DFT results

[LAK on r2SCAN geometries] amorphous InGaZnO4, Zn atom (bonded to 4 O; 3.97 Å from the defect) at an O vacancy (charge +2; the missing O was bonded to 2 In and 1 Zn; nearest metals In at 2.2 Å, Ga at 2.4 Å, Zn at 2.7 Å, Ga at 3.0 Å and In at 3.0 Å) (remark: such values missed their lab check; a learned potential made the glass): quadrupole coupling C_Q of ⁶⁷Zn = 26.3 MHz
[LAK on r2SCAN geometries] amorphous 1:4:1 indium-gallium-zinc oxide, Zn atom (bonded to 5 O; to 4 O without the defect; 3.70 Å from the defect) at an O vacancy holding one H (charge -1; as H on metal; the missing O was bonded to 3 Ga; nearest metals Ga at 1.8 Å, Ga at 2.0 Å, Ga at 2.3 Å, In at 2.8 Å and Ga at 2.9 Å) (remark: such values missed their lab check; a learned potential made the glass; metals trap two of the electrons, and in HSE06 such forms are almost never as stable as charge +1; includes a lasting rearrangement of the glass): quadrupole coupling C_Q of ⁶⁷Zn = 27.9 MHz
[LAK on r2SCAN geometries] amorphous In-Ga-Zn oxide (In:Ga:Zn = 1:1:2), Zn atom (bonded to 4 O; 3.66 Å from the defect) at interstitial H (charge +1; as a hydroxyl; nearest metals Zn at 2.3 Å, In at 2.5 Å, Zn at 2.6 Å, In at 2.7 Å and Zn at 3.2 Å) (remark: such values missed their lab check; a learned potential made the glass): quadrupole coupling C_Q of ⁶⁷Zn = 31.7 MHz
[r2SCAN] amorphous Ga-Zn oxide (Ga:Zn = 1:2), Zn atom (bonded to 4 O; 3.74 Å from the defect) at interstitial H (charge +1; as a hydroxyl; nearest metals Zn at 2.5 Å, Zn at 2.7 Å, Zn at 2.8 Å, Ga at 2.8 Å and Ga at 3.1 Å) (remark: such values missed their lab check; a learned potential made the glass; includes a lasting rearrangement of the glass): quadrupole coupling C_Q of ⁶⁷Zn = 22.4 MHz, field-gradient asymmetry η = 0.24
[r2SCAN] amorphous 1:3:6 indium-gallium-zinc oxide, Zn atom (bonded to 4 O at 1.92 to 2.00 Å), defect-free quenched configuration #1 (remark: such values missed their lab check; a learned potential made the glass; the sign means little, as η is near 1): quadrupole coupling C_Q of ⁶⁷Zn = -10.7 MHz, field-gradient asymmetry η = 0.93
[r2SCAN] gallium zinc oxide (amorphous, 1 Ga per 5 Zn), Zn atom (bonded to 4 O; to 5 O without the defect; 2.76 Å from the defect) at an O vacancy holding one H (charge +1; as H on metal; the missing O was bonded to 4 Zn; nearest metals Zn at 1.7 Å, Zn at 2.1 Å, Zn at 2.8 Å, Zn at 3.2 Å and Zn at 3.6 Å) (remark: such values missed their lab check; a learned potential made the glass; includes a lasting rearrangement of the glass): quadrupole coupling C_Q of ⁶⁷Zn = 21.2 MHz, field-gradient asymmetry η = 0.49
[r2SCAN] amorphous 5:1:6 indium-gallium-zinc oxide, Zn atom (bonded to 5 O at 1.99 to 2.10 Å), defect-free quenched configuration #3 (remark: such values missed their lab check; a learned potential made the glass): quadrupole coupling C_Q of ⁶⁷Zn = 22.9 MHz, field-gradient asymmetry η = 0.42
[HSE06 on r2SCAN geometries] amorphous In-Zn oxide (In:Zn = 1:3), Zn atom (bonded to 4 O; 2.49 Å from the defect) at an O vacancy (charge +2; the missing O was bonded to 4 Zn; nearest metals Zn at 2.4 Å, Zn at 2.5 Å, Zn at 2.5 Å, Zn at 2.6 Å and Zn at 2.8 Å) (remark: such values missed their lab check; a learned potential made the glass): quadrupole coupling C_Q of ⁶⁷Zn = 43.6 MHz
[HSE06 on r2SCAN geometries] gallium zinc oxide (amorphous, 1 Ga per 1 Zn), Zn atom (bonded to 4 O; 3.74 Å from the defect) at interstitial H (charge -1; as H on metal; nearest metals Zn at 1.7 Å, Zn at 1.9 Å, Zn at 2.3 Å, Zn at 2.8 Å and Zn at 3.0 Å) (remark: such values missed their lab check; a learned potential made the glass; usually not the lowest form at this charge; includes a lasting rearrangement of the glass; the sign means little, as η is near 1): quadrupole coupling C_Q of ⁶⁷Zn = -21.8 MHz
[LAK on r2SCAN geometries] amorphous 1:3:2 indium-gallium-zinc oxide, Zn atom (bonded to 4 O at 1.91 to 2.03 Å), defect-free quenched configuration #7 (remark: such values missed their lab check; a learned potential made the glass): quadrupole coupling C_Q of ⁶⁷Zn = -15.7 MHz
[LAK on r2SCAN geometries] indium zinc oxide (amorphous, 1 In per 5 Zn), Zn atom (bonded to 4 O at 1.91 to 2.07 Å), defect-free quenched configuration #2 (remark: such values missed their lab check; a learned potential made the glass): quadrupole coupling C_Q of ⁶⁷Zn = 25.1 MHz
[r2SCAN] amorphous 5:1:3 indium-gallium-zinc oxide, Zn atom (bonded to 4 O at 1.88 to 2.27 Å), defect-free quenched configuration #2 (remark: such values missed their lab check; a learned potential made the glass): quadrupole coupling C_Q of ⁶⁷Zn = 41.7 MHz, field-gradient asymmetry η = 0.64
[LAK on r2SCAN geometries] amorphous In-Ga-Zn oxide (In:Ga:Zn = 4:2:3), Zn atom (bonded to 4 O; 2.42 Å from the defect) at interstitial H (charge +1; as a hydroxyl; nearest metals Zn at 2.3 Å, Zn at 2.4 Å, In at 2.7 Å, In at 2.8 Å and Ga at 2.9 Å) (remark: such values missed their lab check; a learned potential made the glass; the structure isn't a minimum in HSE06; includes a lasting rearrangement of the glass): quadrupole coupling C_Q of ⁶⁷Zn = 13.3 MHz
[r2SCAN] amorphous In-Zn oxide (In:Zn = 1:1), Zn atom (bonded to 4 O; 3.04 Å from the defect) at interstitial H (charge -1; as a hydroxyl; nearest metals In at 2.3 Å, In at 2.7 Å, Zn at 2.8 Å, In at 2.8 Å and Zn at 3.0 Å) (remark: such values missed their lab check; a learned potential made the glass; it may ionize in a larger cell; metals trap two of the electrons, and in HSE06 such forms are almost never as stable as charge +1; includes a lasting rearrangement of the glass): quadrupole coupling C_Q of ⁶⁷Zn = 23.1 MHz, field-gradient asymmetry η = 0.89
[LAK on r2SCAN geometries] indium zinc oxide (amorphous, 1 In per 2 Zn), Zn atom (bonded to 5 O; 3.38 Å from the defect) at an O vacancy (charge +2; the missing O was bonded to 3 In and 2 Zn; nearest metals Zn at 2.2 Å, In at 2.4 Å, In at 2.4 Å, Zn at 2.4 Å and In at 2.6 Å) (remark: such values missed their lab check; a learned potential made the glass): quadrupole coupling C_Q of ⁶⁷Zn = 17.1 MHz
[HSE06 on r2SCAN geometries] amorphous 2:1:2 indium-gallium-zinc oxide, Zn atom (neighbours O at 1.97, 1.99 and 2.05 Å; H at 1.63 Å; nearest metal Zn at 2.85 Å; 1.63 Å from the defect) at an O vacancy holding two H (charge 0; as two H on metals; the missing O was bonded to 1 In, 1 Ga and 2 Zn; nearest metals Zn at 2.0 Å, Zn at 2.0 Å, Ga at 2.5 Å, In at 2.8 Å and Zn at 3.1 Å) (remark: such values missed their lab check; a learned potential made the glass; includes a lasting rearrangement of the glass): quadrupole coupling C_Q of ⁶⁷Zn = 27.1 MHz, field-gradient asymmetry η = 0.30
[LAK on r2SCAN geometries] indium zinc oxide (amorphous, 2 In per 1 Zn), Zn atom (bonded to 4 O at 1.96 to 2.05 Å), defect-free quenched configuration #2 (remark: such values missed their lab check; a learned potential made the glass): quadrupole coupling C_Q of ⁶⁷Zn = 9.2 MHz
[r2SCAN] amorphous In-Ga-Zn oxide (In:Ga:Zn = 1:1:4), Zn atom (bonded to 4 O; 3.83 Å from the defect) at an O vacancy (charge 0; the missing O was bonded to 1 Ga and 3 Zn; nearest metals Zn at 1.5 Å, Ga at 1.6 Å, Zn at 2.2 Å, Zn at 2.6 Å and Zn at 2.8 Å) (remark: such values missed their lab check; a learned potential made the glass; includes a lasting rearrangement of the glass): quadrupole coupling C_Q of ⁶⁷Zn = 17.8 MHz, field-gradient asymmetry η = 0.65
[LAK on r2SCAN geometries] amorphous 3:2:1 indium-gallium-zinc oxide, Zn atom (bonded to 5 O; to 4 O without the defect; 2.34 Å from the defect) at interstitial H (charge -1; as a hydroxyl; nearest metals Zn at 2.3 Å, Ga at 2.5 Å, In at 2.7 Å, In at 2.7 Å and In at 2.7 Å) (remark: such values missed their lab check; a learned potential made the glass; it may ionize in a larger cell; metals trap two of the electrons, and in HSE06 such forms are almost never as stable as charge +1; includes a lasting rearrangement of the glass): quadrupole coupling C_Q of ⁶⁷Zn = 15.1 MHz
[LAK on r2SCAN geometries] amorphous 3:1:1 indium-gallium-zinc oxide, Zn atom (bonded to 4 O at 1.92 to 2.21 Å), defect-free quenched configuration #2 (remark: such values missed their lab check; a learned potential made the glass): quadrupole coupling C_Q of ⁶⁷Zn = 25.1 MHz
[HSE06 on r2SCAN geometries] amorphous Ga-Zn oxide (Ga:Zn = 5:1), Zn atom (bonded to 4 O; 3.48 Å from the defect) at an O vacancy holding one H (charge -1; as H on metal; the missing O was bonded to 3 Ga; nearest metals Ga at 1.5 Å, Ga at 1.7 Å, Ga at 2.1 Å, Ga at 3.2 Å and Ga at 3.4 Å) (remark: such values missed their lab check; a learned potential made the glass; metals trap two of the electrons, and in HSE06 such forms are almost never as stable as charge +1): quadrupole coupling C_Q of ⁶⁷Zn = 18.6 MHz